DFT results

When interstitial Be in MgBeO2 (Pna21) is calculated with r2SCAN with HSE06 band edges (remark: further charges may be stable), the charge-state transition level (2+/1+) referenced to the VBM is 5.41 eV, the charge-state transition level (2+/1+) under the CBM is 1.14 eV, the charge-state transition level (1+/0) referenced to the VBM is 5.65 eV and the charge-state transition level (1+/0) under the CBM is 0.90 eV.